Compound & Case & Theory & Remark & Fermi level below the valence band edge [eV] & Fermi level below the conduction band edge [eV] \\
\hline
HfS$_2$:N (space group P-3m1) with N substituting 2.08% of S, [N_S] = 6.2×10²⁰ cm⁻³ & bulk layered structure, periodically repeated neutral impurities, r2SCAN+rVV10 lattice of the pure host, spin-orbit coupling not included & TASK on r2SCAN+rVV10 geometries & not checked against measurements & 0.105 & 2.137 \\